First-principles data

Pb2STe (P3m1), (11-20) surface, 4.3 Å film
functional: DFT-PBE
remark: doubtful: it includes the strain energy of another functional's geometry
specific surface energy: 0.17 J m⁻²

Mg3ZnS4 (magnesium zinc sulfide) (No. 221), In(Mg) center, 16.7% In doping
functional: PBE+D3(BJ)
calculated gap between the highest occupied and lowest unoccupied levels: 0.000 eV